Computed values

At the HSEsol level, monoclinic Nb₇NiBa₈O₂₈ (space group Cm) shows a formation enthalpy of -2.75 eV atom⁻¹. At the DFT (PBEsol) level, orthorhombic TaTi₂C₃ (space group Pnma) shows a formation enthalpy of -0.89 eV atom⁻¹. According to r²SCAN+rVV10, calcite-type InBO₃ (space group R3̄c) has a formation enthalpy of -2.34 eV atom⁻¹. At the r2SCAN meta-GGA level, La2RhSi (space group Amm2) shows a formation enthalpy of -0.80 eV atom⁻¹. According to rev-vdW-DF2, Ga7BSe20 (space group Cm) has a formation enthalpy of -0.33 eV atom⁻¹. At the r²SCANh level, Bi2GeTe4 (space group R-3m) shows a formation enthalpy of -0.18 eV atom⁻¹. In experiments on it, the formation enthalpy is -114 kJ/mol. According to OFR2, tetragonal Co₂Fe (space group I4/mmm) has a formation enthalpy of -0.06 eV atom⁻¹. According to r²SCAN+D4, rhombohedral GeAs₂Se₄ (space group R3̄m) has a formation enthalpy of -0.11 eV atom⁻¹. At the r2SCAN meta-GGA level, orthorhombic ZrP₂O₇ (space group Pnnm) shows a formation enthalpy of -2.84 eV atom⁻¹. According to r²SCAN+rVV10, monoclinic ThK₂O₃ (space group C2/c) has a formation enthalpy of -2.86 eV atom⁻¹. According to r²SCAN+rVV10, monoclinic NiCaRa (space group P2₁/m) has a formation enthalpy of 0.06 eV atom⁻¹. At the r2SCAN meta-GGA level, Cu2TiSe3 (space group C2/m) shows a formation enthalpy of -0.76 eV atom⁻¹. According to r²SCAN+rVV10, tetragonal PtCo₈ (space group I4/mmm) has a formation enthalpy of -0.02 eV atom⁻¹. According to r²SCAN+rVV10, In6WO12 (space group R-3) has a formation enthalpy of -2.00 eV atom⁻¹. According to r2SCAN meta-GGA, hexagonal Al₃Ta₅C (space group P6₃/mcm) has a formation enthalpy of -0.41 eV atom⁻¹. According to r2SCAN meta-GGA, tetragonal SnMgCu₂Te₄ (space group I4̄) has a formation enthalpy of -0.38 eV atom⁻¹. At the r2SCAN meta-GGA level, ReB2-type WB₂ (space group P6₃/mmc) (NSP calculation) shows a formation enthalpy of -0.37 eV atom⁻¹. According to r2SCAN meta-GGA, orthorhombic NbZrB₃ (space group Cmcm) has a formation enthalpy of -0.95 eV atom⁻¹. According to HSE06 hybrid DFT, orthorhombic Mo₈Ga₇MnO₃₂ (space group Fmm2) has a formation enthalpy of -1.86 eV atom⁻¹. According to r²SCAN+U+rVV10, Fe2(C2O4)(HPO4)2·2H2O (space group P-1) has a formation enthalpy of -1.62 eV atom⁻¹. According to r2SCAN meta-GGA, hexagonal Au₅Ba (space group P6/mmm) has a formation enthalpy of -0.49 eV atom⁻¹. According to r²SCAN+U, monoclinic Cu₂₈La₃GeO₄₈ (space group Cm) has a formation enthalpy of -0.87 eV atom⁻¹. According to r2SCAN meta-GGA, monoclinic MgSiO₃ (space group C2/c) has a formation enthalpy of -2.93 eV atom⁻¹. As measured, MgSiO3 (I) has a formation enthalpy of -1548.9 kJ/mol, or -3.2107 eV/atom (298.15 K, HF solution calorimetry). At the r2SCAN meta-GGA level, BaAlBO4 (space group P21/c) shows a formation enthalpy of -3.04 eV atom⁻¹. According to r2SCAN meta-GGA, tetragonal InAuZr₂ (space group P4/mmm) has a formation enthalpy of -0.49 eV atom⁻¹. According to B3LYP, CuZn2AlS4 (space group I-42m) has a formation enthalpy of -1.06 eV atom⁻¹. According to r2SCAN meta-GGA, perovskite-type Rh₃TmB has a formation enthalpy of -0.89 eV atom⁻¹. According to r²SCAN+U, triclinic CrW₇P₁₆O₅₆ (space group P1̄) has a formation enthalpy of -2.35 eV atom⁻¹. At the r2SCAN meta-GGA level, MoSi35C36 (space group P3m1) shows a formation enthalpy of -0.24 eV atom⁻¹. According to r2SCAN meta-GGA, orthorhombic ZnMg₃Se₄ (space group Pmn2₁) has a formation enthalpy of -1.31 eV atom⁻¹. According to r²SCAN+rVV10, tetragonal SnCd₂Pr (space group P4/mmm) has a formation enthalpy of -0.51 eV atom⁻¹. According to r2SCAN meta-GGA, hexagonal Ga₁₂Pt₇Y₂ (space group P6̄) has a formation enthalpy of -0.78 eV atom⁻¹.